formula	space group	system	theory	result
Y₂Se₃	Fddd, no. 70	lithium interstitial defect, in the growth that favours it most	r2SCAN+rVV10 with HSE06 band edges	formation energy E_f of the defect with charge +1 for a Fermi level at the top of the valence band -2.08 eV; formation energy E_f of the defect with charge 0 for a Fermi level at the top of the valence band -0.04 eV
Pd7Se4	P21212	(010) surface, ending in Pd over PdSe2	DFT-r2SCAN	electron work function 5.21 eV